{"formula": "amorphous In-Ga-Zn oxide (In:Ga:Zn = 1:3:2)", "case": "Zn atom (bonded to 4 O; 2.49 Å from the defect) at interstitial H (charge +1; as a hydroxyl; nearest metals Zn at 2.2 Å, Zn at 2.4 Å, Ga at 2.4 Å, Zn at 2.5 Å and Zn at 2.5 Å)", "xc": "r2SCAN", "remark": "such values missed their lab check; a learned potential made the glass", "electric quadrupole interaction constant C_Q(⁶⁷Zn) [MHz]": 26.0, "EFG asymmetry parameter η": 0.68}
{"formula": "glassy InGaZnO₄", "case": "Zn atom (bonded to 5 O; 2.52 Å from the defect) at interstitial H (charge +1; as a hydroxyl; nearest metals Ga at 2.4 Å, Zn at 2.4 Å, Zn at 2.5 Å, Zn at 2.8 Å and Ga at 2.9 Å)", "xc": "r2SCAN", "remark": "such values missed their lab check; a learned potential made the glass", "electric quadrupole interaction constant C_Q(⁶⁷Zn) [MHz]": -21.7, "EFG asymmetry parameter η": 0.67}
{"formula": "a-InZnO (In:Zn = 1:3)", "case": "Zn atom (bonded to 4 O; 3.98 Å from the defect) at an O vacancy (charge 0; the missing O was bonded to 1 In and 3 Zn; nearest metals In at 1.7 Å, Zn at 1.8 Å, Zn at 1.9 Å, Zn at 2.3 Å and Zn at 3.4 Å)", "xc": "LAK on r²SCAN geometries", "remark": "such values missed their lab check; a learned potential made the glass", "electric quadrupole interaction constant C_Q(⁶⁷Zn) [MHz]": 12.5}
{"formula": "amorphous indium gallium zinc oxide with an atomic ratio of In:Ga:Zn = 5:1:6", "case": "Zn atom (bonded to 4 O; 2.39 Å from the defect) at interstitial H (charge -1; as a hydroxyl; nearest metals Zn at 2.4 Å, Ga at 2.5 Å, Zn at 2.6 Å, In at 2.8 Å and In at 3.0 Å)", "xc": "HSE06 on r²SCAN geometries", "remark": "such values missed their lab check; a learned potential made the glass; it may ionize in a larger cell; metals trap two of the electrons, and in HSE06 such forms are almost never as stable as charge +1", "electric quadrupole interaction constant C_Q(⁶⁷Zn) [MHz]": 31.1}
{"formula": "amorphous In-Ga-Zn oxide (In:Ga:Zn = 2:2:1)", "case": "Zn atom (bonded to 4 O at 1.89 to 2.08 Å), defect-free, quenched sample 2", "xc": "r2SCAN", "remark": "such values missed their lab check; a learned potential made the glass", "electric quadrupole interaction constant C_Q(⁶⁷Zn) [MHz]": 23.0, "EFG asymmetry parameter η": 0.42}
{"formula": "a-InZnO (In:Zn = 1:1)", "case": "Zn atom (bonded to 4 O; 3.24 Å from the defect) at an O vacancy (charge +2; the missing O was bonded to 2 In and 2 Zn; nearest metals Zn at 2.3 Å, In at 2.5 Å, In at 2.7 Å, Zn at 3.1 Å and Zn at 3.2 Å)", "xc": "HSE06 on r²SCAN geometries", "remark": "such values missed their lab check; a learned potential made the glass", "electric quadrupole interaction constant C_Q(⁶⁷Zn) [MHz]": 30.5}
{"formula": "amorphous indium gallium zinc oxide with an atomic ratio of In:Ga:Zn = 2:1:1", "case": "Zn atom (neighbours O at 1.96, 2.00, 2.07, 2.14 and 2.15 Å; nearest metal In at 2.96 Å; 2.23 Å from the defect) at an O vacancy (charge +2; the missing O was bonded to 2 In, 1 Ga and 1 Zn; nearest metals Zn at 2.2 Å, Ga at 2.4 Å, In at 2.4 Å, In at 2.6 Å and Zn at 3.5 Å)", "xc": "r2SCAN", "remark": "such values missed their lab check; a learned potential made the glass", "electric quadrupole interaction constant C_Q(⁶⁷Zn) [MHz]": 20.1, "EFG asymmetry parameter η": 0.81}
{"formula": "amorphous Ga-Zn oxide (Ga:Zn = 1:5)", "case": "Zn atom (bonded to 3 O; 2.92 Å from the defect) at an O vacancy holding one H (charge +1; as H on metal; the missing O was bonded to 1 Ga and 2 Zn; nearest metals Ga at 1.9 Å, Zn at 2.0 Å, Zn at 2.6 Å, Zn at 2.8 Å and Zn at 2.9 Å)", "xc": "r2SCAN", "remark": "such values missed their lab check; a learned potential made the glass; includes a lasting rearrangement of the glass", "electric quadrupole interaction constant C_Q(⁶⁷Zn) [MHz]": 47.5, "EFG asymmetry parameter η": 0.67}
{"formula": "amorphous indium gallium zinc oxide with an atomic ratio of In:Ga:Zn = 1:3:6", "case": "Zn atom (bonded to 3 O and 1 H; to 4 O without the defect; 2.20 Å from the defect) at an O vacancy holding two H (charge 0; as two H on metals; the missing O was bonded to 1 In, 1 Ga and 2 Zn; nearest metals Ga at 1.8 Å, Zn at 1.8 Å, Zn at 2.5 Å, In at 2.9 Å and Zn at 3.5 Å)", "xc": "HSE06 on r²SCAN geometries", "remark": "such values missed their lab check; a learned potential made the glass; includes a lasting rearrangement of the glass", "electric quadrupole interaction constant C_Q(⁶⁷Zn) [MHz]": 45.6}
{"formula": "amorphous indium gallium zinc oxide with an atomic ratio of In:Ga:Zn = 3:1:2", "case": "Zn atom (bonded to 5 O at 1.94 to 2.48 Å), defect-free, melt-quenched sample 4", "xc": "LAK on r²SCAN geometries", "remark": "such values missed their lab check; a learned potential made the glass", "electric quadrupole interaction constant C_Q(⁶⁷Zn) [MHz]": -24.7}
{"formula": "amorphous indium gallium zinc oxide with an atomic ratio of In:Ga:Zn = 1:1:4", "case": "Zn atom (bonded to 4 O; 3.74 Å from the defect) at an O vacancy holding one H (charge -1; as H on metal; the missing O was bonded to 4 Zn; nearest metals Zn at 1.5 Å, Zn at 1.7 Å, In at 2.1 Å, Zn at 2.7 Å and Zn at 3.3 Å)", "xc": "HSE06 on r²SCAN geometries", "remark": "such values missed their lab check; a learned potential made the glass; it may ionize in a larger cell; metals trap two of the electrons, and in HSE06 such forms are almost never as stable as charge +1", "electric quadrupole interaction constant C_Q(⁶⁷Zn) [MHz]": -15.2}
{"formula": "amorphous indium gallium zinc oxide with an atomic ratio of In:Ga:Zn = 1:1:2", "case": "Zn atom (bonded to 5 O; 3.98 Å from the defect) at interstitial H (charge -1; as H on metal; nearest metals Zn at 1.7 Å, Ga at 1.7 Å, Zn at 2.9 Å, Zn at 3.0 Å and In at 3.3 Å)", "xc": "LAK on r²SCAN geometries", "remark": "such values missed their lab check; a learned potential made the glass; usually not the lowest form at this charge; includes a lasting rearrangement of the glass", "electric quadrupole interaction constant C_Q(⁶⁷Zn) [MHz]": 17.7}